Simulation summary

With ωB97M-V/C-PCM//B3LYP-D4, we obtain for the aqueous cleavage of the Si-O bond of Si(OH)2-O in the ring Si(OH)2O(Si(OH)2O)3 (a cluster model of SiO2) by HF with H3O⁺ (3 extra explicit H2O, [preassociated etchant] = 1 M, associative mechanism) (remark: this method missed its lab check; the change with temperature is unreliable) a per-bond log10 TST rate (rate in s⁻¹) for 1 M preassociated etchant at T = 80 °C of 3.3.
Calculations on H migration by the interstitial mechanism in TiAlN2 (I41/amd) (no tunneling, in the fastest direction, within the (001) plane, under 1 bar of H2, as if the solution stayed dilute and no compound formed) with r²SCAN + harmonic transition-state theory (remark: not checked against measurements) yield a common logarithm of the permeability coefficient in atoms per metre per second at 100 °C of -20.7, a common logarithm of the permeability coefficient in atoms per metre per second at 400 °C of -3.0 and a common logarithm of the permeability coefficient in atoms per metre per second at 800 °C of 5.2.
Calculations on the reaction O-H* + Ru(acac)2(CO)2 → O-Ru(acac)(CO)2* + Hacac (Ru(acac)2(CO)2 = bis(acetylacetonato)dicarbonylruthenium) at a full inhibitor layer of bis(dimethylamino)dimethylsilane (bound by SiMe2(NMe2)2 + H* → SiC4H12N* + C2H7N; 0.7 per nm²) on SiOCH model surface of methylated a-SiO2 (2.8 Si-CH3/nm², 1.4 OH/nm²) (1.45 nm² supercell, gas pressure 10 Pa) with transition-state theory on ωB97M-V//r²SCAN+rVV10 (remark: not checked against measurements; from a constrained structure, not a true saddle; one patch of a glass that a learned potential made; the slab may have a lower form; with estimated vibrations) yield an Arrhenius activation energy for reaction from the adsorbed state (250 °C) of 1.28 eV, a log10 of the rate constant from the adsorbed state in s⁻¹ at 250 °C of -0.6, a log10(k_rev/s⁻¹) at 250 °C of 10.8 and a log10 of the reaction probability per impingement at T = 250 °C of -16.0.
Calculations on B-site Ga in c-boron nitride (neutral charge state, defect density 1×10²⁰ cm⁻³) with r²SCAN + T-matrix and Boltzmann transport (remark: this method missed its lab check) yield a κ_lat at room temperature with boundary scattering (L = 20 nm) of 56.5 W/(m K), a κ_lat at room temperature with boundary scattering (L = 100 nm) of 136 W/(m K) and a κ_lat at room temperature with boundary scattering (L = 1000 nm) of 230 W/(m K).
With HSE06-D3(BJ)//r²SCAN+rVV10, we obtain for the reaction O-H* + Ru(EtCp)2 → O-Ru(EtCp)* + EtCpH (Ru(EtCp)2 = bis(ethylcyclopentadienyl)ruthenium) at a full inhibitor layer of butanethiol (bound by BuSH + OH* → C4H9S* + H2O; 3.0 per nm²) on hydroxylated monoclinic ZrO2 (-111) surface with a bridging OH density of 4.5 nm⁻² (in-plane cell area 1.33 nm²) (remark: not checked against measurements; from a constrained structure, not a true saddle) a transition-state energy relative to the separated reactants of 2.85 eV, an activation energy from the adsorbed state of 3.77 eV and a change in transition-state energy on inhibition, inhibited minus uninhibited, most favourable site on each surface of 2.07 eV.
Calculations on V_O–Cl complex near the a-SiO2/a-InGaZnO4 interface, model 2 (distance from interface 2 into the amorphous InGaZnO4: 0.5 Å) with HISS (remark: one site in one model; shallow levels aren't counted; includes a wider rearrangement of the stack) yield a stable charge q between the valence and conduction band edges of a-InGaZnO4 of 1 e.
Calculations on gaseous CrBr (name: chromium monobromide) with B2GP-PLYP-D3(BJ)//ωB97X-D3(BJ) (remark: not checked against measurements) yield an ionisation energy (vertical) of 8.29 eV, an adiabatic ionisation energy of 8.23 eV and a vertical electron affinity (VEA) of 1.04 eV.
With DD-PBE0 on HSE06 geometries, we obtain for the N interstitial in c-indium(III) oxide (charge +1, spin 1, about C1 symmetry, nucleus: In with 6 O at 2.09 to 2.36 Å and 1 N at 2.33 Å, 2.33 Å from the atom with the most spin) a quadrupolar coupling constant CQ of ¹¹⁵In of 137 MHz and a ∫(ρ↑ − ρ↓) dV over the atom's Voronoi cell of 0.010 electrons.
With r²SCAN+rVV10, we obtain for one H2O molecule on free-standing monolayer 1H-WS2 with two S vacancies, one in each face and as close as they can be (dissociated and chemisorbed) (remark: one such state, which may not be the lowest) a theoretical E_gap(Γ) for a sheet supercell of 79 atoms of 0.82 eV.
With ωB97M-V without VV10//ωB97X-D3(BJ), we obtain for gaseous FeH2(CO)4 (name: tetracarbonyldihydridoiron) a permanent dipole moment (PDM) of 0.75 D.
Calculations on C-site Cl in 4H-silicon carbide (P63mc) (h configuration on the C sublattice, M(q = +3) = 0 μ_B, M(q = +2) = 1 μ_B, with the q = +3 state metastable) with DD-r²SCAN (remark: other motions may carry the capture; the carrier moves to other atoms on the way, and a lower barrier may exist; such barriers missed their lab check, and real ones can be far lower) yield a Marcus barrier for conduction-band electron capture by the +3 charge state of 0.49 eV.
Calculations on the H-loss channel forming SiH(C2H4)⁻ in DEA to gaseous SiH2(C2H4) with CCSD(T)//ωB97X-D3(BJ) (remark: not checked against measurements) yield a thermochemical threshold at 0 K of 2.18 eV.
With HSE06+rVV10 on r²SCAN+rVV10 geometries, we obtain for Ti single atom on pristine 1H-phase MoSe2 monolayer, free-standing (remark: the same calculation in r2SCAN+rVV10 missed its lab check) an energy at the penetration transition state, referenced to the free atom of -1.00 eV.
Calculations on a Zn atom (bonded to 5 O at 1.96 to 2.36 Å) in a-InGaZnO4 model prepared by cooling at 3 K/ps (quenched, defect-free, sample ID 5) with r²SCAN with semicore states (remark: such values missed their lab check; a learned potential made the glass) yield a zinc-67 quadrupolar coupling C_Q of 28.2 MHz.
With harmonic transition-state theory on r²SCAN+rVV10//rev-vdW-DF2, we obtain for the rearrangement of the cyclic adsorbate CCCHCHCH to adsorbed CHCHCHCC on the silicon-terminated (011) facet of PtSi in the b < a < c setting (remark: the same calculation in rev-vdW-DF2 missed its lab check on barriers; the surface itself rearranges) a common logarithm of the rate constant of the back reaction in s⁻¹ at 300 °C of -1.8.
Calculations on the O interstitial in zinc blende indium phosphide (neutral charge state, defect density 1×10²⁰ cm⁻³) with HSE06 (partly with r²SCAN force constants) + T-matrix and Boltzmann transport (remark: the same calculation in r2SCAN missed its lab check; rough, as an atom is too loosely held to be harmonic) yield a lattice contribution to the thermal conductivity at 200 K of 35.4 W/(m K), a lattice contribution to the thermal conductivity at 400 K of 21.2 W/(m K) and a lattice contribution to the thermal conductivity at 600 K of 15.1 W/(m K).
Calculations on the gas-phase reaction Al(NEt2)3 → AlH(NEt2)2 + EtN=CHMe with ωB97M(2)//PBE0-D3(BJ) (remark: not checked against measurements) yield a ΔrH(298 K) of 142.7 kJ/mol.
Calculations on the gas-phase EI fragmentation InCl2(NSi2H6) + e⁻ → [NSi2H6]⁺ (rearrangement ion) + InCl2 + 2e⁻ with r²SCAN-D4//ωB97X-D3(BJ) (remark: not checked against measurements) yield a thermochemical threshold at 0 K of 8.94 eV.
Calculations on SiCH3* + H* → CH4* + Si* on the silicon-terminated (111) surface of NiSi2 with harmonic transition-state theory on optB88-vdW//rev-vdW-DF2 (remark: the same calculation in rev-vdW-DF2 missed its lab check on barriers) yield a log10(kf/s⁻¹) at 200 °C, per site at unit coverages of -6.2, a log10(kf/s⁻¹) at 300 °C, per site at unit coverages of -2.7, a log10(kf/s⁻¹) at 400 °C, per site at unit coverages of -0.3 and a log10 of the site-normalized backward rate constant in s⁻¹ at unit coverages, 300 °C of -5.8.
With r²SCAN+rVV10, we obtain for the reaction MoCl5 → MoCl4* + Cl* at a full inhibitor layer of iodoethane (bound by EtI + H* → C2H5* + HI; 4.5 per nm²), less one molecule per cell, on amorphous Al2O3 with 7.2 OH per nm² (1.11 nm² cell) (remark: an unconfirmed saddle; one patch of a glass that a learned potential made; the slab has a lower form) a partial charge of the reacting Al atom at the transition state from Bader analysis of 2.58 e, a partial charge of the reacting O atom at the transition state from Bader analysis of -1.41 e, a partial charge of the reacting Mo atom at the transition state from Bader analysis of 2.09 e and a partial charge of the reacting Cl atom at the transition state from Bader analysis of -0.38 e.
Calculations on the Zn interstitial in ordered Hf0.5Zr0.5O2 (Cmmm) (optimal growth conditions for doping, Zn at 0 eV on a chemical-potential scale where the pure element is 0) with r²SCAN with HSE06 band edges + a polaron self-interaction correction (remark: a lower state may be missing; not checked against measurements) yield an energy of formation for net charge +1 with the electron chemical potential at the VBM of -0.03 eV.
With r²SCAN+rVV10, we obtain for an O atom (bonded to C) of intact adsorbed Co(CO)3(NO) on RuAl(110) (clean surface) (coverage 1.00 × 10¹⁴ cm⁻²) (remark: at best metastable, as a reacted form is lower) a d(O–C) of 1.14 Å and a height relative to the topmost heavy atom of the surface before adsorption of 4.6 Å.
Calculations on the reaction SiH2Cl2* → SiH2Cl* + Cl* on Co/Si-terminated CoSi(100) precovered with 8.5 Cl per nm² (slab cell with a surface area of 1.17 nm²) with harmonic transition-state theory on rev-vdW-DF2 (remark: this method missed its lab check on clean surfaces' barriers; the surface itself rearranges; the layer rearranges into a higher form than its reference, and a lower one may exist) yield a log10 of the site-normalized backward rate constant in s⁻¹ at unit coverages, 300 °C of 3.4.
With PBE0-D3(BJ) on r²SCAN+rVV10 geometries, we obtain for the reaction Si-N + H2S → Si-SH + H-N of one molecule with one Si-N bond in hydrogenated amorphous silicon carbonitride (SiCN:H) with 39% H (modelled as Si36N22C28H54) (at one 1.77 Å bond picked for a low transition state, with the attacked Si bonded to 2 N and 2 C, and the leaving N to 1 H and 2 Si at angles of 116° and 118° to the bond) (remark: not checked against measurements; the glass is a bond-switching model) an E(pre-reaction complex) − E(empty glass) − E(free molecule) of -0.48 eV.